DFT results

With rev-vdW-DF2, we obtain for atomic Cl on RuSi(110) (CsCl structure, Ru/Si termination) precovered with 6.2 P nm⁻² (simulation cell of 0.97 nm² in the surface plane) (remark: the surface itself rearranges) a d_min(Cl–Si), adsorbate Cl to surface Si of 2.14 angstrom. Calculations on atomic Cl adsorbed on Si-terminated Mo3Si(110) precovered with 17.7 Si per nm² (simulation cell of 1.35 nm² in the surface plane) with rev-vdW-DF2 (remark: the search may have missed a lower arrangement of the layer) yield a d_min(Cl–Si), adsorbate Cl to surface Si of 2.12 angstrom.